Q: What does r²SCAN on HSE06 geometries give for the C–Y complex (C_O–Y_Zr) in m-zirconium oxide (charge 0, spin 1/2, on the O site with 3 Zr at a mean 2.09 Å, about C1 symmetry, nucleus: Zr with 6 O at 2.09 to 2.31 Å and 1 C at 2.25 Å, 2.25 Å from the atom with the most spin) (remark: the isotropic part is numerically unsure by about 3 MHz; the isotropic part lacks core polarization; in a test radical the isotropic part was over 25% off the all-electron value)?
A: The isotropic ⁹¹Zr hyperfine coupling a is 13.6 MHz.